First-principles data

* CH$_3$C(O)CHC(CH$_2$)O* → CH$_3$CCHC(CH$_2$)O* + O* on Mo(321): optB88-vdW//rev-vdW-DF2 (remark: not checked against measurements) reaction energy (each species adsorbed separately) -1.20 eV
* SiOCH model surface of methylated a-SiO$_2$ (2.8 Si-CH$_3$/nm², 1.4 OH/nm²), reaction benzotriazole → C6H4N3* + H* (by N-H scission, opening one of the surface's Si-O bonds), 1.45 nm² surface unit cell: r²SCAN+rVV10 (remark: not checked against measurements; one patch of a glass that a learned potential made; the slab may have a lower form) reaction energy (from the separated reactants to the adsorbed products) 0.77 eV
* amorphous InGaZnO$_4$ with 6.9 OH/nm², reaction O-H* + O-SiH2(NHtBu)* → (O)2SiH2* + tBuNH2 (later ligand exchange; following O-H* + SiH2(NHtBu)2 → O-SiH2(NHtBu)* + tBuNH2; the grafted Si is bonded to one O of the surface), surface cell area 1.16 nm²: HSE06-D3(BJ)//r²SCAN+rVV10 (remark: not checked against measurements; may be largely strain; one patch of a glass that a learned potential made) reaction energy (to the adsorbed products, before desorption) 0.60 eV
* reaction Al(dmap)* → Al* + dmap* on Al-terminated θ-CuAl2(001), dmap: 1-dimethylamino-2-propoxide: r²SCAN+rVV10//rev-vdW-DF2 (remark: this method puts whole depositions too far uphill) reaction energy (each species adsorbed separately) -0.33 eV
* the reaction CHCHCHCHC(CH)O* → CHCHCHCHC(C)O* + H* on Ir(211): rev-vdW-DF2 (remark: not checked against measurements) reaction energy (each species adsorbed separately) -0.13 eV
* CH$_2$C(N)CHO* + O* → CH$_2$C(N)CO* + OH* step on the (111) surface of Cu: optB88-vdW//rev-vdW-DF2 (remark: not checked against measurements) reaction energy (each species adsorbed separately) 0.36 eV
* TiN(111) with a full monolayer of O at the next-layer N lattice sites and 1/3 ML H bonded to O, reaction O-H* + HfCpCl3 → O-Hf(C5H5)Cl2* + HCl (HfCpCl3 = trichloro(cyclopentadienyl)hafnium), 0.93 nm² surface unit cell: optB88-vdW//r²SCAN+rVV10 (remark: not checked against measurements; other bonds change too) reaction energy (from the separated reactants to the adsorbed products) -1.27 eV, reaction energy (from the separated reactants to the separated products) -0.86 eV, desorption energy of the gaseous product 0.41 eV
* decomposition of adsorbed CH$_3$C(O)$_2$CHC(C)O to adsorbed CH$_3$C(CH)(O)O and adsorbed CCO on the Ru(10-11) surface: RPBE//rev-vdW-DF2 (remark: not checked against measurements) reaction energy (each species adsorbed separately) -0.46 eV